First-principles data

2-atom Rh cluster on bare Si₀.₅Ge₀.₅(100) (p(2×2), tilted dimers), lowest form found, including any reaction with the surface; r2SCAN+rVV10 (remark: an atom lies within the surface; the lowest form lies wholly beneath the top layer; it reacts with the surface, and a lower structure may well be missing); qB(cluster) -2.09 e; net Hirshfeld spin moment of the cluster 0.3 μB; binding energy of the cluster to the surface, relative to the free cluster in the same frozen geometry (positive if bound) 10.39 eV
2-atom rhodium cluster on oxygen-covered Mo(110) (1/2 monolayer, three-fold hollows, 2×1), lowest form found, including any reaction with the surface; r2SCAN+rVV10 (remark: may include a change of the surface itself; it reacts with the surface, and a lower structure may well be missing); qB(cluster) -0.81 e